Simulation summary

[rev-vdW-DF2] Ir(EtCp)(cod) adsorbed on Al/Ir-terminated IrAl(110), cod: 1,5-cyclooctadiene: largest C-C bond length inside the adsorbate = 1.54 Å, longest Ir-C bond length in the adsorbate = 2.33 Å
[rev-vdW-DF2] Al(C2H5)2Cp adsorbed on Al/Sc-terminated Al3Sc(111): largest C-C bond length inside the adsorbate = 1.55 Å
[rev-vdW-DF2] TaCp(CO)3 adsorbed on Si-terminated TaSi2(10-12) (remark: the surface itself rearranges): largest C-C bond length inside the adsorbate = 1.43 Å, longest C-O bond length in the adsorbate = 1.28 Å
[rev-vdW-DF2] MoH2(cyclo[CCHCHCHCH])Cp adsorbed on Si-terminated Mo3Si(110): largest C-C bond length inside the adsorbate = 1.49 Å, longest Mo-H bond length in the adsorbate = 1.82 Å
[rev-vdW-DF2] Ti(CH3NCH2)(N(CH3)2)2Cp adsorbed on Si-terminated C49-TiSi2(021) (axes a < c < b): largest C-C bond length inside the adsorbate = 1.43 Å
[rev-vdW-DF2] cyclo[CH2CH2CH2CH2CH2] adsorbed on Al-terminated RuAl(100): largest C-C bond length inside the adsorbate = 1.55 Å
[rev-vdW-DF2] Ni(CH3N(CH3)CH2C(CH3)O)(dmap) adsorbed on Ni-terminated δ-Ni2Si(100) (axes b < a < c), dmap: 1-dimethylamino-2-propoxide: largest C-C bond length inside the adsorbate = 1.53 Å, Ni-O bond length of the adsorbed species = 2.15 Å, longest C-O bond length in the adsorbate = 1.44 Å, longest C-N bond length in the adsorbate = 1.49 Å, Ni-N bond length of the adsorbed species = 2.08 Å
[rev-vdW-DF2] Ti(CH3CH(CH3)O)4 adsorbed on Al-terminated Al3Ti(110) precovered with 5.9 CH3 per nm², 1.87 nm² cell (remark: an adsorbed state may be short-lived): largest C-C bond length inside the adsorbate = 1.53 Å, longest Ti-O bond length in the adsorbate = 1.82 Å, C-O bond length of the adsorbed species = 1.42 Å
[rev-vdW-DF2] Ir(EtCp)(cod) adsorbed on Ir(111) precovered with 3.7 NH per nm², 1.61 nm² cell, cod: 1,5-cyclooctadiene (remark: the search may have missed a lower arrangement of the layer): largest C-C bond length inside the adsorbate = 1.54 Å, longest Ir-C bond length in the adsorbate = 2.31 Å
[rev-vdW-DF2] cyclo[CH2CH2CH2CH2CH2] adsorbed on Al/Ni-terminated NiAl(110): largest C-C bond length inside the adsorbate = 1.55 Å
[rev-vdW-DF2] W((CH3)3CN)2(CH3NCH2)(N(CH3)2) adsorbed on Si-terminated tetragonal WSi2(112): largest C-C bond length inside the adsorbate = 1.54 Å
[rev-vdW-DF2] surface-bound Ir(CH2CHCH) on IrSi (011) in the b < a < c axis setting, Si-terminated: largest C-C bond length inside the adsorbate = 1.46 Å
[rev-vdW-DF2] CH3CH2CH2CH3 adsorbed on Ru(10-15): largest C-C bond length inside the adsorbate = 1.53 Å
[rev-vdW-DF2] Ru(CH3NC(CH3)NCH2)(Me-amd)(CO)2 adsorbed on Ru/Si-terminated CsCl-type RuSi(110), Me-amd: N,N'-dimethylacetamidinate (remark: some starts fell apart, so it may be short-lived): largest C-C bond length inside the adsorbate = 1.51 Å, longest Ru-N bond length in the adsorbate = 2.43 Å, longest Ru-C bond length in the adsorbate = 2.00 Å, C-O bond length of the adsorbed species = 1.19 Å
[rev-vdW-DF2] Hf(NH3)CpCl adsorbed on Hf/N-terminated HfN(100) (remark: the program warned about an electronic state): largest C-C bond length inside the adsorbate = 1.47 Å, Hf-Cl bond length of the adsorbed species = 2.59 Å, Hf-N bond length of the adsorbed species = 2.42 Å
[rev-vdW-DF2] Si(CH3)(OC(CH3)(CHC(CH3)(O)))* on Ni(111): largest C-C bond length inside the adsorbate = 1.51 Å
[rev-vdW-DF2] Mo(CH2CHCH2)(CO)2_ads on molybdenum (110): largest C-C bond length inside the adsorbate = 1.48 Å, longest C-O bond length in the adsorbate = 1.36 Å
[rev-vdW-DF2] Co(CH2CHCH) on the mixed aluminum/cobalt-terminated CoAl (110) surface: largest C-C bond length inside the adsorbate = 1.46 Å
[rev-vdW-DF2] Si-terminated tetragonal MoSi2(112) with adsorbed cyclo[CH2CH2CH2CH2CH2]: largest C-C bond length inside the adsorbate = 1.55 Å
[rev-vdW-DF2] c-C5H6/TiN(100) (N/Ti-terminated): largest C-C bond length inside the adsorbate = 1.50 Å
[rev-vdW-DF2] Ti(cyclo[CCHCHCHCH])Cl3 adsorbed on Si/Ti-terminated Ti5Si3(0001) (remark: a bond is so stretched that an adsorbate may be little more than its pieces; the program warned about an electronic state): largest C-C bond length inside the adsorbate = 1.49 Å, longest Ti-Cl bond length in the adsorbate = 2.48 Å
[rev-vdW-DF2] cyclo[CH2CH2CH2CH2CH2] adsorbed on Si-terminated CoSi2(111): largest C-C bond length inside the adsorbate = 1.55 Å
[rev-vdW-DF2] cyclo[CH(SiCl2)CHCHCHCH] adsorbed on Si-terminated ZrSi2(021) (axes c < a < b): largest C-C bond length inside the adsorbate = 1.55 Å
[rev-vdW-DF2] Ti(CH3CH(CH2)CH3)I3 adsorbed on Al-terminated γ-TiAl(110): largest C-C bond length inside the adsorbate = 1.55 Å, longest Ti-I bond length in the adsorbate = 2.92 Å
[rev-vdW-DF2] Hf(N(CH3)2)Cp adsorbed on Si-terminated HfSi(210) (axes b < c < a): largest C-C bond length inside the adsorbate = 1.43 Å